* 2H-MoS2:V (P63/mmc, 12.5% Mo-site substitution, [V] = 2.3×10²¹ cm⁻³), layered bulk, neutral dopants in a periodic supercell, undoped r2SCAN+rVV10 lattice parameters, without SOC: r2SCAN on r2SCAN+rVV10 geometries (remark: not checked against measurements) mean energy of the V d level in the valence band (above the valence band edge) -0.920 eV, bottom of the V d level in the valence band (above the valence band edge) -1.25 eV, top of the V d level in the valence band (above the valence band edge) -0.490 eV, filling of the V d level in the valence band 83 %, share on V of the V d level in the valence band 29 %